First-principles data

HSE06 gives interstitial H near the interface of Hf0.5Zr0.5O2/SiO2 on Si(001) (1.4 Å into the amorphous Hf0.5Zr0.5O2 from interface 3, the second interface of SiO2 with Hf0.5Zr0.5O2, bonded to 1 O at charge +1, bonded to 1 Hf + 1 Zr at charge -1) (remark: one site in one model) a net spin moment of the cell at charge +1 of 0.00 μB, a shortest bond distance from the H atom, to a neighbouring O, charge state +1 of 0.976 Å and a net atomic charge on the H atom from IAO population analysis, charge state +1 of 0.39 e.

HSE06 predicts that missing O atom near the interface of amorphous SiO2 with amorphous InGaZnO4 (5.3 Å deep in the a-InGaZnO4 layer measured from interface 2, bonded to 2 In and 2 Zn) (remark: one site in one model) has a net spin moment of the cell at charge 0 of 0.00 μB and a minimum Zn-In distance across the vacancy (q = 0) of 2.66 Å.

HSE06 gives missing O atom near the interface of amorphous Al2O3 with amorphous InGaZn4O7 (at a depth of 2.2 Å in amorphous InGaZn4O7 from interface 1, 4-fold coordinated by Zn) (remark: one site in one model) a net spin moment of the cell at charge +1 of 1 μB, a closest Zn–Zn distance across the vacancy at charge +1 of 2.87 Å and a max. Hirshfeld spin per atom (Zn, q = +1) of 0.21 μB.

HSE06 predicts that an O vacancy with added 2 Cl near the interface of amorphous HfO2 on amorphous In2O3 (0.6 Å into the amorphous In2O3 from interface 1) (remark: one site in one model) has a net spin moment of the cell at charge +1 of 1 μB and a max. Hirshfeld spin per atom (O, q = +1) of 0.68 μB.

HSE06 gives Br_S in free-standing monolayer 1T-ZrS2 (remark: a carrier spreads over the cell; such sites, shapes and spins missed their lab check) a net spin polarization N_↑ − N_↓ in the 0 charge state of 1 μB, a minimum Br–Zr distance for defect charge 0 of 2.87 Å and an atomic charge of Br by Bader partitioning, total charge 0 of -0.66 e.

HSE06 predicts that interstitial H near the interface of Si4O5N2 on Si(001) (0.9 Å into the Si from interface 2, bonded to 1 N at charge +1, bonded to 1 Si at charge -1) (remark: one site in one model) has a net spin moment of the cell at charge 0 of 1 μB, a shortest bond distance from the H atom, to a neighbouring Si, charge state 0 of 1.537 Å, a net atomic charge on the H atom from IAO population analysis, charge state 0 of -0.17 e and a max. Hirshfeld spin per atom (Si, q = 0) of 0.36 μB.

HSE06 gives nitrogen vacancy near the Si3N4/Si(111) interface (at a depth of 2.2 Å in amorphous Si3N4 from interface 2, 3-fold coordinated by Si) (remark: one site in one model) a net spin moment of the cell at charge -1 of 0.00 μB and a closest Si–Si distance across the vacancy at charge -1 of 2.32 Å.

r²SCAN gives an extra Ca atom in amorphous Si4O5N2 (charge 0, mean over cells) (remark: a learned potential made the glass) a saddle-point net spin moment for migration of 0 μB, a NN distance of Ca (migration transition state, TS) of 2.25 Å and a transition-state strain energy of the glass matrix for migration of 7.27 eV.

HSE06 predicts that a single O-for-Se substitution in a freestanding 2H-WSe2 monolayer strained in plane to εxx = εyy = −2% (remark: such sites, shapes and spins missed their lab check) has a net spin polarization N_↑ − N_↓ in the 0 charge state of 0.0 μB, a minimum O–W distance for defect charge 0 of 2.04 Å and an atomic charge of O by Bader partitioning, total charge 0 of -1.16 e.

HSE06 gives missing O atom near the interface of amorphous Al2O3 with amorphous InGaZnO4 (at a depth of 1.4 Å in amorphous Al2O3 from interface 2, 3-fold coordinated by Al) (remark: one site in one model) a net spin moment of the cell at charge +2 of 0.00 μB and a closest Al–Al distance across the vacancy at charge +2 of 3.26 Å.

HSE06 gives near-interface V_O, SiO2 on the polar faces of GaN (amorphous SiO2 on GaN(000-1) (N face), interface no. 2, 4.8 Å from the interface into the SiO2, site with 2 Si nearest neighbours) (remark: one site in one model) a net spin moment of the cell at charge +1 of 1 μB, a closest Si–Si distance across the vacancy at charge +1 of 3.10 Å and a max. Hirshfeld spin per atom (Si, q = +1) of 0.66 μB.

HSE06 predicts that molybdenum occupying one sulfur site in a single layer of 2H-MoS2 in vacuum with both in-plane lattice constants expanded by 4% (remark: the spin is unsure; may be a broken-symmetry spin state; such sites, shapes and spins missed their lab check) has a net spin polarization N_↑ − N_↓ in the -1 charge state of 3 μB.

HSE06 gives an O vacancy near the interface of amorphous HfO2 on amorphous InGa3Zn2O8 (2.0 Å into the amorphous HfO2 from interface 1, at a site bonded to 3 Hf + 1 Zn) (remark: one site in one model) a net spin moment of the cell at charge 0 of 0.00 μB and a minimum Hf-Zn distance across the vacancy (q = 0) of 2.91 Å.

HSE06 gives interstitial hydrogen near the 4H-SiC(0001)/Al2O3 interface (4.9 Å into the amorphous Al2O3 from interface 1, the Si face, (0001), of 4H-SiC against Al2O3, bonded to 1 O at charge +1, bonded to 2 Al at charge -1) (remark: one site in one model; its depth differs with its charge) a net spin moment of the cell at charge -1 of 0.00 μB, a shortest bond distance from the H atom, to a neighbouring Al, charge state -1 of 1.524 Å and a net atomic charge on the H atom from IAO population analysis, charge state -1 of -0.22 e.

HSE06 gives Co on Se's site in free-standing monolayer 2H-MoSe2 (remark: may be a broken-symmetry spin state; such sites, shapes and spins missed their lab check) a net spin polarization N_↑ − N_↓ in the 0 charge state of 1 μB.

HSE06 gives interstitial H near the interface of Si3N4 on the polar faces of Al0.25Ga0.75N (in amorphous Si3N4, 5.4 Å from interface 2 with N-face Al0.25Ga0.75N(000-1), bonded to 1 N in charge state +1 and to 1 Si in charge state -1) (remark: one site in one model) a net spin moment of the cell at charge 0 of 1 μB, a shortest bond distance from the H atom, to a neighbouring Si, charge state 0 of 1.426 Å, a net atomic charge on the H atom from IAO population analysis, charge state 0 of -0.17 e and a max. Hirshfeld spin per atom (N, q = 0) of 0.57 μB.